Computed values

## cubic perovskite O3RbU, Cs-for-Rb substitution, 1 in 8
GGA-PBEsol results
theoretical largest gap near EF: 2.077 eV
theoretical energy gap between occupied and unoccupied states: 0.299 eV

## B3Ba2LiN6Sr2 (space group Fmmm, orthorhombic)
PET-OMAD-S (machine-learned potential) results
bulk modulus K: 70 GPa

## Co6Cu (space group C2/m, monoclinic)
HSE06 results
mean density of states in a window of roughly ±0.4 eV centred on EF: 0.305 states/eV per atom
electron spin polarization in an energy window around EF: -32.71 %
largest on-site spin moment: 2.113 μB

## Mg2Pd2Sc (space group P-3m1, trigonal), Zn-for-Mg substitution, 1 in 12
GGA-PBEsol results
substitution energy E_sub: 0.2 eV

## MgO2Zn (space group P3m1, trigonal), neutral Zn vacancy, 36-atom cell, from the pure elements
r²SCAN results
formation enthalpy: 6.3 eV

## BaMg5Ga2 (space group Immm), (010) surface, 12.2 Å film
optB88-vdW results
remark: doubtful
mean density of states in a window of roughly ±0.2 eV centred on EF: 0.460 states/eV per atom

## Cd2GeP4Sn(100) (space group I-4, tetragonal), 11.6 Å film
r²SCAN results
⟨dNN⟩: 2.393 Å
height difference between the highest and lowest nuclei in the film: 11.61 Å
shortest interatomic distance d_min: 2.207 Å

## Al5Ni (space group P-3m1, trigonal)
MACE-MPA-0 (machine-learned potential) results
formation energy: -0.2 eV atom⁻¹